First-principles data

compound	symmetry	system	functional	ionization potential [eV]
cotunnite-type strontium dihydride	Pnma, #62	(102) slab	DFT (r2SCAN)	5.10